r²SCAN run on amorphous InGaZnO4, O atom (bonded to 2 In and 1 Ga; 2.54 Å from the defect) at an O vacancy (charge +2; the missing O was bonded to 2 In and 2 Zn; nearest metals Zn at 2.1 Å, In at 2.3 Å, In at 2.4 Å, Zn at 2.6 Å and Ga at 3.2 Å) (remark: not checked against measurements; a learned potential made the glass; without the cell's charged background, about 0.2 eV higher per unit of positive charge; with the core hole its sign may differ) finished: initial-state O 1s binding-energy shift (relative to its element's mean in the defect-free film) = 0.08 eV, initial-state O 1s binding-energy shift (relative to the same atom without the defect) = 0.61 eV